crystal & case & method & remark & nuclear quadrupole coupling constant C_Q of ¹⁷O [MHz] \\
\hline
InGaZnO$_4$ (amorphous, quench rate = 270 K/ps) & O atom (bonded to 3 In and 1 Zn; 2.92 Å from the defect) at interstitial H (charge +1; as a hydroxyl; nearest metals Zn at 2.4 Å, Zn at 2.5 Å, Zn at 2.6 Å, Ga at 2.6 Å and In at 2.6 Å) & HSE06 on r2SCAN geometries & such values missed their lab check; a learned potential made the glass & 2.64 \\